ordered W0.5Mo0.5Pt in Cmmm; RPA@r2SCAN; enthalpy of formation -0.25 eV/atom
C4Br4S3 in P-1, on the lattice of C4Cl4S3; r2SCAN+D3(BJ); avg. NN distance r_NN 1.714 Å; average distance from the Br site to its first coordination shell 2.046 Å